Calculated properties

crystal	symmetry	system	method	remark	result
PtPd7	Cmmm	-1.5% uniaxial strain along [001]	GGA-PBEsol	-	density of states N(E) averaged over approximately E_F ± 0.2 eV 2.089 states/eV per atom; ΔE vs. the undeformed cell 1.090 meV atom⁻¹; σ (uniaxial, tension positive) -1.362 GPa
RhPd₃	Pmmn, orthorhombic	-	vdW-DF-cx	doubtful: the run may have ended in a false, metastable or unconverged electronic or spin state	density of states N(E) averaged over approximately E_F ± 0.2 eV 2.346 states/eV per atom; highest spin magnetic moment among all atomic sites 0.000 Bohr magnetons
CoIr3Ge2	P-6m2	-	GGA-PBEsol	-	density of states N(E) averaged over approximately E_F ± 0.2 eV 0.616 states/eV per atom
GeSiC	I41md	-	HSE12	-	density of states N(E) averaged over approximately E_F ± 0.2 eV 0.046 states/eV per atom
SnIn2GeP4	Fmm2	+3% biaxial strain in the (001) plane	r2SCAN meta-GGA	-	density of states N(E) averaged over approximately E_F ± 0.2 eV 0.092 states/eV per atom; ΔE vs. the undeformed cell 12.86 meV atom⁻¹; ⟨σ_∥⟩ (tension positive) 2.806 GPa
Ta3NbC4	Fmm2	-	rMS-RPBEl	-	density of states N(E) averaged over approximately E_F ± 0.2 eV 0.817 states/eV per atom
HfTi₂Ta₂N₅	R-3m, rhombohedral	lattice parameters set to HfTi₂Mo₂N₅ values	HSE06 hybrid DFT	doubtful	density of states N(E) averaged over approximately E_F ± 0.2 eV 0.294 states/eV per atom
HfRh	P4/mmm, tetragonal	-	WC	-	density of states N(E) averaged over approximately E_F ± 0.2 eV 0.947 states/eV per atom; average Fermi velocity 5.085 10⁵ m/s
CrCo	Pnma	-	SOGGA11	-	density of states N(E) averaged over approximately E_F ± 0.2 eV 1.360 states/eV per atom
SrCuMnGe2	I-4m2	-	GGA-PBEsol	-	density of states N(E) averaged over approximately E_F ± 0.2 eV 0.521 states/eV per atom; DOS spin polarization near E_F -3.96 %; highest spin magnetic moment among all atomic sites 3.189 Bohr magnetons; MAE (positive for easy axis) -0.007 meV atom⁻¹; volumetric magnetocrystalline anisotropy K_mc (positive for easy axis, negative for easy plane) -0.064 MJ/m³; orbital magnetic moment of the most magnetic element 0.013 Bohr magnetons
Pb₂CaNP	P4/mmm, tetragonal	lattice parameters set to Pb₂CaNAs values	HSE06 hybrid DFT	-	density of states N(E) averaged over approximately E_F ± 0.2 eV 0.206 states/eV per atom
TiTlBr₆	R-3, rhombohedral	-	HSE06 hybrid DFT	-	density of states N(E) averaged over approximately E_F ± 0.2 eV 0.376 states/eV per atom
W4Mo3	I4/mmm	-	r2SCAN+rVV10	doubtful	density of states N(E) averaged over approximately E_F ± 0.2 eV 0.441 states/eV per atom
Zr3S2Se2Te2	P-3m1	-1% biaxial strain in the (0001) plane	HSE06+D3(BJ)	-	density of states N(E) averaged over approximately E_F ± 0.2 eV 0.075 states/eV per atom
Hf₂Ti₂IrCu	P4/mmm, tetragonal	-	WC	-	density of states N(E) averaged over approximately E_F ± 0.2 eV 0.486 states/eV per atom
ScPtAgAl	F-43m, cubic	-	r2SCAN meta-GGA	-	density of states N(E) averaged over approximately E_F ± 0.2 eV 0.441 states/eV per atom; average Fermi velocity 6.048 10⁵ m/s; polycrystalline shear modulus in the Voigt-Reuss-Hill approximation 32.62 GPa; isotropic Young's modulus in the Voigt–Reuss–Hill (VRH) scheme 90.72 GPa; elastic modulus C11 166.9 GPa; elastic modulus C12 123.8 GPa